DFT (r2SCAN) gives the 197Au Mössbauer spectrum of La2Pt4AuAl3 (space group P-4m2) a quadrupolar splitting for Au of 0.01 mm/s, a main component Vzz of the EFG tensor at Au of 0.053 ×10²¹ V/m² and an Au-site field-gradient asymmetry parameter of 0.00.
DFT (r2SCAN) gives the 193Ir Mössbauer spectrum of Ti3Ir2Pd (space group P4/mmm) a quadrupolar splitting for Ir of 1.05 mm/s, a main component Vzz of the EFG tensor at Ir of 6.79 ×10²¹ V/m² and an Ir-site field-gradient asymmetry parameter of 0.00.
DFT (r2SCAN) gives the 193Ir Mössbauer spectrum of CeIr3B2 (space group P6/mmm) a quadrupolar splitting for Ir of 1.24 mm/s, a main component Vzz of the EFG tensor at Ir of 7.22 ×10²¹ V/m² and an Ir-site field-gradient asymmetry parameter of 0.85.
r²SCAN+rVV10 gives gold-197 Mössbauer spectra of RbAuTe (space group Pmma, No. 51) a quadrupolar splitting for Au of -4.60 mm/s, a main component Vzz of the EFG tensor at Au of -41.8 ×10²¹ V/m² and an Au-site field-gradient asymmetry parameter of 0.47.
DFT (r2SCAN) predicts that iridium-193 Mössbauer spectra of MgIrSi2 (space group Cmcm, No. 63) has a quadrupolar splitting for Ir of -1.80 mm/s, a main component Vzz of the EFG tensor at Ir of -11.6 ×10²¹ V/m² and an Ir-site field-gradient asymmetry parameter of 0.08.
r²SCAN+rVV10 predicts that iridium-193 Mössbauer spectra of CdIrCl6 (space group C2, No. 5) has a quadrupolar splitting for Ir of 1.76 mm/s, a main component Vzz of the EFG tensor at Ir of 11.4 ×10²¹ V/m² and an Ir-site field-gradient asymmetry parameter of 0.02.
r²SCAN+rVV10 gives gold-197 Mössbauer spectra of C10H18AuClCuN4O4 (space group C222_1, No. 20) a quadrupolar splitting for Au of -10.10 mm/s, a main component Vzz of the EFG tensor at Au of -95.2 ×10²¹ V/m² and an Au-site field-gradient asymmetry parameter of 0.03.
DFT (r2SCAN) predicts that gold-197 Mössbauer spectra of Mn2Pd6Au (space group Fmmm, No. 69) has a quadrupolar splitting for Au of -0.78 mm/s, a main component Vzz of the EFG tensor at Au of -7.34 ×10²¹ V/m² and an Au-site field-gradient asymmetry parameter of 0.15.
DFT (r2SCAN) gives gold-197 Mössbauer spectra of Ta2RhAu (space group P4/mmm, No. 123) a quadrupolar splitting for Au of -2.56 mm/s, a main component Vzz of the EFG tensor at Au of -24.2 ×10²¹ V/m² and an Au-site field-gradient asymmetry parameter of 0.00.
DFT (r2SCAN) gives gold-197 Mössbauer spectra of Ag8Au2Zn (space group C2/m, No. 12) a quadrupolar splitting for Au of -0.23 mm/s, a main component Vzz of the EFG tensor at Au of -1.95 ×10²¹ V/m² and an Au-site field-gradient asymmetry parameter of 0.89.
DFT (r2SCAN) gives gold-197 Mössbauer spectra of Ba5Au2 (space group C2/c, No. 15) a quadrupolar splitting for Au of 1.92 mm/s, a main component Vzz of the EFG tensor at Au of 16.8 ×10²¹ V/m² and an Au-site field-gradient asymmetry parameter of 0.68.
DFT (r2SCAN) predicts that the 193Ir Mössbauer spectrum of Zr2VIr3 (space group P63/mmc) has a quadrupolar splitting for Ir of -2.71 mm/s, a main component Vzz of the EFG tensor at Ir of -17.4 ×10²¹ V/m² and an Ir-site field-gradient asymmetry parameter of 0.22.
DFT (r2SCAN) gives iridium-193 Mössbauer spectra of La3Ir2Cu3 (space group Cmcm, No. 63) a quadrupolar splitting for Ir of 4.27 mm/s, a main component Vzz of the EFG tensor at Ir of 25.1 ×10²¹ V/m² and an Ir-site field-gradient asymmetry parameter of 0.82.
DFT (r2SCAN) predicts that gold-197 Mössbauer spectra of ZrAuSn2 (space group P4/nmm, No. 129) has a quadrupolar splitting for Au of -0.24 mm/s, a main component Vzz of the EFG tensor at Au of -2.27 ×10²¹ V/m² and an Au-site field-gradient asymmetry parameter of 0.00.
r²SCAN+rVV10 gives gold-197 Mössbauer spectra of AuInSnSe3 (space group Cmcm, No. 63) a quadrupolar splitting for Au of -3.82 mm/s, a main component Vzz of the EFG tensor at Au of -35.9 ×10²¹ V/m² and an Au-site field-gradient asymmetry parameter of 0.10.
DFT (r2SCAN) predicts that gold-197 Mössbauer spectra of Ag2AuF8 (space group C2/m, No. 12) has a quadrupolar splitting for Au of 0.28 mm/s, a main component Vzz of the EFG tensor at Au of 2.36 ×10²¹ V/m² and an Au-site field-gradient asymmetry parameter of 0.87.
r²SCAN+rVV10 predicts that gold-197 Mössbauer spectra of AuAsTe2 (space group P4/mmm, No. 123) has a quadrupolar splitting for Au of 0.12 mm/s.
DFT (r2SCAN) gives gold-197 Mössbauer spectra of PdAuGa4 (space group P4/mmm, No. 123) a quadrupolar splitting for Au of -0.31 mm/s, a main component Vzz of the EFG tensor at Au of -2.95 ×10²¹ V/m² and an Au-site field-gradient asymmetry parameter of 0.00.
DFT (r2SCAN) gives iridium-193 Mössbauer spectra of NiGeIrO6 (space group P-31c, No. 163) a quadrupolar splitting for Ir of 1.23 mm/s, a main component Vzz of the EFG tensor at Ir of 7.98 ×10²¹ V/m² and an Ir-site field-gradient asymmetry parameter of 0.02.
DFT (r2SCAN) predicts that the 197Au Mössbauer spectrum of Pt4AgAu4 (space group I4/mmm) has a quadrupolar splitting for Au of -0.48 mm/s, a main component Vzz of the EFG tensor at Au of -4.42 ×10²¹ V/m² and an Au-site field-gradient asymmetry parameter of 0.34.
DFT (r2SCAN) predicts that gold-197 Mössbauer spectra of La4AgAuN (space group Cmcm, No. 63) has a quadrupolar splitting for Au of 3.79 mm/s, a main component Vzz of the EFG tensor at Au of 35.7 ×10²¹ V/m² and an Au-site field-gradient asymmetry parameter of 0.04.
DFT (r2SCAN) predicts that the 197Au Mössbauer spectrum of Hf3Pd12Au (space group P4/mmm) has a quadrupolar splitting for Au of 0.34 mm/s, a main component Vzz of the EFG tensor at Au of 3.17 ×10²¹ V/m² and an Au-site field-gradient asymmetry parameter of 0.00.
r²SCAN+rVV10 predicts that gold-197 Mössbauer spectra of NiAu2F8 (space group C2, No. 5) has a quadrupolar splitting for Au of -2.99 mm/s, a main component Vzz of the EFG tensor at Au of -27.8 ×10²¹ V/m² and an Au-site field-gradient asymmetry parameter of 0.27.
DFT (r2SCAN) gives iridium-193 Mössbauer spectra of CrIrPd2 (space group P4/mmm, No. 123) a quadrupolar splitting for Ir of -0.53 mm/s, a main component Vzz of the EFG tensor at Ir of -3.44 ×10²¹ V/m² and an Ir-site field-gradient asymmetry parameter of 0.00.
DFT (r2SCAN) predicts that iridium-193 Mössbauer spectra of Ca2IrGe2 (space group P4/mbm, No. 127) has a quadrupolar splitting for Ir of 4.70 mm/s, a main component Vzz of the EFG tensor at Ir of 30.5 ×10²¹ V/m² and an Ir-site field-gradient asymmetry parameter of 0.00.
DFT (r2SCAN) predicts that gold-197 Mössbauer spectra of Pd2AuSe3 (space group P-3m1, No. 164) has a quadrupolar splitting for Au of -0.70 mm/s, a main component Vzz of the EFG tensor at Au of -6.65 ×10²¹ V/m² and an Au-site field-gradient asymmetry parameter of 0.00.
DFT (r2SCAN) gives iridium-193 Mössbauer spectra of Zr2IrSi2 (space group P4/mbm, No. 127) a quadrupolar splitting for Ir of -1.40 mm/s, a main component Vzz of the EFG tensor at Ir of -9.06 ×10²¹ V/m² and an Ir-site field-gradient asymmetry parameter of 0.00.
DFT (r2SCAN) gives iridium-193 Mössbauer spectra of Ca2LaIrO6 (space group P2_1/c, No. 14) a quadrupolar splitting for Ir of 3.99 mm/s, a main component Vzz of the EFG tensor at Ir of 25.8 ×10²¹ V/m² and an Ir-site field-gradient asymmetry parameter of 0.16.
DFT (r2SCAN) predicts that iridium-193 Mössbauer spectra of IrPd2Zn8 (space group Immm, No. 71) has a quadrupolar splitting for Ir of -1.80 mm/s, a main component Vzz of the EFG tensor at Ir of -10.7 ×10²¹ V/m² and an Ir-site field-gradient asymmetry parameter of 0.77.
DFT (r2SCAN) gives gold-197 Mössbauer spectra of BaCaAu2Sn2 (space group P-3m1, No. 164) a quadrupolar splitting for Au of 2.25 mm/s, a main component Vzz of the EFG tensor at Au of 21.2 ×10²¹ V/m² and an Au-site field-gradient asymmetry parameter of 0.00.
DFT (r2SCAN) predicts that iridium-193 Mössbauer spectra of Fe3IrPt4 (space group Pmma, No. 51) has a quadrupolar splitting for Ir of 0.88 mm/s, a main component Vzz of the EFG tensor at Ir of 4.98 ×10²¹ V/m² and an Ir-site field-gradient asymmetry parameter of 0.98.
DFT (r2SCAN) gives the 193Ir Mössbauer spectrum of WRh3Ir2 (space group Pmmn) a quadrupolar splitting for Ir of 1.54 mm/s, a main component Vzz of the EFG tensor at Ir of 9.87 ×10²¹ V/m² and an Ir-site field-gradient asymmetry parameter of 0.22.